Calculated properties

* W₂MoSe₂Te₄ (P3m1, trigonal), Va_Te× (site 1 of 4), 36-atom cell, chemical potentials of the pure elements: HSE06 (remark: doubtful: it includes the strain energy of another functional's geometry) E_form 2.7 eV
* CaLa3Se4 (Pm-3m), neutral Se-on-Ca antisite, 32-atom cell, from the pure elements: PET-OMAD-S (machine-learned potential) E_form 1.1 eV
* BaScIrO₆ (barium scandium iridium oxide) (P312, trigonal), Baᵢ×, 27-atom cell, chemical potentials of the pure elements: PBEsol E_form -4.5 eV
* Hf₂TaNb₃C₆ (hafnium tantalum niobium carbide) (P-3m1, trigonal), Ta_Hf×, 36-atom cell, chemical potentials of the pure elements: AM05 (remark: doubtful: it includes the strain energy of another functional's geometry) E_form 0.9 eV
* InAlP₂ (indium aluminum phosphide) (Aem2, orthorhombic), Va_P× (next to 2 Al and 2 In), 32-atom cell, chemical potentials of the pure elements: MS-PBEl (remark: doubtful: it includes the strain energy of another functional's geometry) E_form 3.4 eV
* Ba₂Au₃Si (barium gold silicide) (Pmm2, orthorhombic), Cᵢ×, 24-atom cell, chemical potentials of the pure elements: HSE06 (remark: doubtful: it includes the strain energy of another functional's geometry) E_form 0.7 eV
* Sc₂ZnAl₃ intermetallic (Pmm2, orthorhombic), Va_Zn×, 36-atom cell, chemical potentials of the pure elements: LDA (remark: doubtful: it includes the strain energy of another functional's geometry) E_form 1.8 eV
* KSb₂Se₄ (P-1, triclinic), Va_Sb× (3-fold site), 28-atom cell, chemical potentials of the pure elements: LDA (remark: doubtful: it includes the strain energy of another functional's geometry) E_form 2.1 eV
* Ge4Bi3InTe10 (Pm), neutral Bi vacancy (site 3 of 3), 36-atom cell, from the pure elements: rMS-RPBEl (remark: doubtful: it includes the strain energy of another functional's geometry) E_form 0.6 eV
* ScMnF₅ (scandium manganese fluoride) (C2/c, monoclinic), Va_F× (site 1 of 3), 28-atom cell, chemical potentials of the pure elements: r²SCAN+rVV10 E_form 6.6 eV
* Sr₃Zn₈Ga₃ intermetallic (C2/m, monoclinic), Va_Ga× (4-fold site), 28-atom cell, chemical potentials of the pure elements: PET-MAD-S 1.6 (machine-learned potential) (remark: doubtful: a label or description may not fit the structure that was computed) E_form 1.2 eV
* AgSn₂TeSe₃ (R-3m, rhombohedral), Va_Ag×, 28-atom cell, chemical potentials of the pure elements: optB88-vdW (remark: doubtful: it includes the strain energy of another functional's geometry) E_form -0.6 eV
* Ga₈As₃Sb₅ (Pm, monoclinic), Va_Ga× (site 3 of 8), 32-atom cell, chemical potentials of the pure elements: MACE-MPA-0 (machine-learned potential) E_form 2.0 eV
* Mo5Cr4 (I4/mmm), neutral Cr vacancy, 27-atom cell, Cr-rich: SevenNet-l3i5 (machine-learned potential) E_form 2.6 eV
* Cu₄GaP₁₀ (copper gallium phosphide) (R3m, rhombohedral), Va_P× (site 4 of 4), 30-atom cell, chemical potentials of the pure elements: HSE06 (remark: doubtful: it includes the strain energy of another functional's geometry) E_form 0.8 eV
* Ga3BAs4 (P3m1), neutral As vacancy (site 3 of 4), 32-atom cell, from the pure elements: PET-OMat-S (machine-learned potential) E_form 2.7 eV